Q: What does DFT (r2SCAN) give for TaTmCa2O6 (No. 14)?
A: The NN Ta–O separation is 1.99 Å, the NN Tm–O separation is 2.19 Å and the NN Ca–O separation is 2.32 Å.

Q: What does DFT (r2SCAN) give for Na4AuTl (Fmmm)?
A: The Au–Au nearest-neighbor distance is 2.74 Å, the NN Na–Au separation is 3.01 Å, the Tl–Tl nearest-neighbor distance is 3.06 Å and the Na–Na nearest-neighbor distance is 3.19 Å.

Task: estimate the r²SCAN+rVV10 result for C4H7CdIN2OS2 (No. 14).
Answer: NN H–I separation 2.58 Å

Q: What does DFT (r2SCAN) give for PtLi2Cl6 (No. 58)?
A: The NN Pt–Cl separation is 2.33 Å and the NN Li–Cl separation is 2.48 Å.

Task: estimate the r²SCAN+rVV10 result for C4N5S3 (No. 2).
Answer: NN C–N separation 1.32 Å and NN N–S separation 1.62 Å

Q: What does r²SCAN+rVV10 give for Sb7O6F9 (Aem2)?
A: The NN Sb–F separation is 1.94 Å and the NN Sb–O separation is 1.98 Å.

Q: What does DFT (r2SCAN) give for Pd9CaSb2 (No. 123)?
A: The NN Pd–Sb separation is 2.75 Å, the Pd–Pd nearest-neighbor distance is 2.80 Å and the NN Ca–Pd separation is 2.86 Å.

Task: estimate the r²SCAN+rVV10 result for C4H7CdN3O6S (No. 2).
Answer: NN O–H separation 0.97 Å, NN N–H separation 1.04 Å, NN C–H separation 1.08 Å, NN C–O separation 1.25 Å, NN C–N separation 1.31 Å and NN C–S separation 1.70 Å

Q: What does r²SCAN+rVV10 give for BiGeTe3 (No. 11)?
A: The NN Ge–Te separation is 2.71 Å and the NN Bi–Te separation is 3.08 Å.

Task: estimate the DFT (r2SCAN) result for PuPd6Hg (P4/mmm).
Answer: Pd–Pd nearest-neighbor distance 2.86 Å, NN Pu–Pd separation 2.86 Å and NN Pd–Hg separation 2.88 Å

Task: estimate the r²SCAN+U result for FeMn7Ca5Sr3O24 (No. 8).
Answer: NN Mn–O separation 1.87 Å, NN Fe–O separation 1.89 Å, NN Ca–O separation 2.34 Å and NN Sr–O separation 2.44 Å

Task: estimate the DFT (r2SCAN) result for Ga3Rh2Mg3 (No. 63).
Answer: NN Rh–Ga separation 2.49 Å, NN Mg–Rh separation 2.77 Å and NN Mg–Ga separation 2.78 Å

Q: What does DFT (r2SCAN) give for La3AsO6 (Cmc21)?
A: The NN As–O separation is 1.79 Å and the NN La–O separation is 2.26 Å.

Task: estimate the DFT (r2SCAN) result for Y2PdSi (Amm2).
Answer: NN Pd–Si separation 2.67 Å, NN Y–Si separation 2.97 Å and NN Y–Pd separation 2.98 Å

Q: What does r²SCAN+rVV10 give for ZnInSnSe4 (Imma)?
A: The NN Zn–Se separation is 2.46 Å, the NN In–Se separation is 2.75 Å and the NN Sn–Se separation is 2.80 Å.

Q: What does DFT (r2SCAN) give for PdNiLa3 (No. 11)?
A: The Ni–Ni nearest-neighbor distance is 2.50 Å, the NN La–Ni separation is 2.78 Å and the NN La–Pd separation is 2.98 Å.

Q: What does r²SCAN+U+rVV10 give for Mn3F8 (No. 9)?
A: The NN Mn–F separation is 1.82 Å.

Task: estimate the DFT (r2SCAN) result for SnCoMgLa2 (No. 123).
Answer: NN Mg–Co separation 2.51 Å, NN La–Co separation 2.57 Å and NN La–Sn separation 3.60 Å

Task: estimate the DFT (r2SCAN) result for CoTi2Zr (No. 62).
Answer: NN Ti–Co separation 2.39 Å and NN Zr–Co separation 2.60 Å

Q: What does DFT (r2SCAN) give for ZnTh2 (No. 140)?
A: The Zn–Zn nearest-neighbor distance is 2.76 Å and the NN Th–Zn separation is 3.19 Å.

Q: What does DFT (r2SCAN) give for TiRh2Zn (Fm-3m)?
A: The NN Rh–Zn separation is 2.62 Å and the NN Ti–Rh separation is 2.62 Å.

Task: estimate the r²SCAN+rVV10 result for InLaTl2Cl6 (No. 14).
Answer: NN La–Cl separation 2.78 Å, NN Tl–Cl separation 3.09 Å and NN In–Cl separation 3.10 Å

Q: What does DFT (r2SCAN) give for Y2CuGeBi (No. 194)?
A: The NN Cu–Ge separation is 2.46 Å, the NN Y–Cu separation is 3.10 Å and the NN Y–Bi separation is 3.11 Å.

Q: What does r²SCAN+U give for YMnO3 (P63cm)?
A: The NN Mn–O separation is 1.87 Å and the NN Y–O separation is 2.27 Å.